DFT results

| crystal | space group | case | functional | result |
|---|---|---|---|---|
| Ag7Al3 | C2/m | (310) surface | r²SCAN | surface energy σ 1.01 J/m2 |
| UB4 | P4/mbm | (111) slab | r2SCAN+rVV10 | surface energy σ 2.60 J/m2 |
| In2TeSe | R3m | - | r2SCAN+rVV10 | ΔE_f -0.53 eV/atom |
| Hf3Cu4Si4 | Immm | - | r²SCAN | mass per unit volume 9.41 g/cm³; energy relative to competing phases 1 meV per atom; cohesive energy E_c 5.41 eV/atom; Fermi-level density of states 0.39 per eV per atom |
| Cu2Au2Zn7 | C2/m | neutral missing Zn atom, Zn-rich | r²SCAN | formation energy 0.61 eV |
| CdZn2Se3 | Cc | - | HSE | valence-band N_v*K* at the HSE06 level 1.6; smallest principal hole effective mass (HSE06) 0.64 m₀; largest eigenvalue of the HSE06 hole effective mass tensor 0.71 m₀; minimum vertical separation between the two highest valence bands near the VBM (HSE06) 0.01 eV; assured hole Fermi surface complexity factor (HSE06) 1.6; assured valence-band density of states effective mass at the HSE06 level 0.92 m₀ |
| Fe7Ir | Im-3m | - | r²SCAN | mass per unit volume 9.89 g/cm³; energy relative to competing phases -5 meV per atom; cohesive energy E_c 5.07 eV/atom; Fermi-level density of states 0.72 per eV per atom |
| CuCdGaS3 | Cm | - | HSE06+D3 | mean atomic volume 20.1 Å3/atom |